crystal, space group, system, theory, remark, highest phonon wavenumber at q = 0 (without LO–TO splitting) [1/cm]
Sr7CaAs4, R3m, on the lattice of Sr7CaP4, HSE06 hybrid DFT, without LO-TO splitting, 193